Q: What does r2SCAN on r2SCAN+rVV10 geometries give for a surface Mo atom (bonded to 10 Mo, and to 2 Cl of the adsorbate; 0.1 Å above the adsorbate-free surface's top heavy atom) beside reacted SiCl2 (split into Si (on Mo) and 2 × Cl (on Mo)) on bare Mo(110) surface (coverage 0.89 per nm²) (remark: other products may be lower)?
A: The Bader charge of Mo (ground state) is 0.26 e and the Bader charge of Mo (with the core hole, counting its charge) is -0.16 e.